Simulation summary

With DFT-r2SCAN, we obtain for CdAl₄P₄Se in R3m, no. 160 a formation enthalpy of -0.72 eV per atom.
Calculations on MgMn₅O₈ in I4̄m2, no. 119 with r2SCAN+U yield a formation enthalpy of -2.20 eV per atom.
Calculations on Sb₃Te₂Se in P3̄m1, no. 164 with rev-vdW-DF2 yield a formation enthalpy of -0.15 eV per atom.
With DFT-r2SCAN, we obtain for FeAlSi in P4mm, no. 99 a formation enthalpy of -0.17 eV per atom.
Calculations on CaRhZn₃ in P4/nmm, no. 129 with DFT-r2SCAN yield a formation enthalpy of -0.37 eV per atom.
With rev-vdW-DF2, we obtain for TeBr in C2/m, no. 12 a formation enthalpy of -0.22 eV per atom.
Calculations on sulvanite (Cu₃VS₄) with r2SCANh yield a formation enthalpy of -0.75 eV per atom.
With DFT-HSE06, we obtain for Cd₂Si₂Sb₃P in C2, no. 5 a formation enthalpy of -0.04 eV per atom.
Calculations on YPd₄Al₈ in I4/mmm, no. 139 with BEEF-vdW yield a formation enthalpy of -0.69 eV per atom.
Calculations on PbCrO(BO₃) in Pnma, no. 62 with DFT-HSE06 yield a formation enthalpy of -2.11 eV per atom.
With DFT-r2SCAN, we obtain for Zn₂GeS₄ in I4̄, no. 82 a formation enthalpy of -0.71 eV per atom.
Calculations on kurgantaite SrCaB₅O₉Cl·H₂O with DFT-r2SCAN yield a formation enthalpy of -2.59 eV per atom.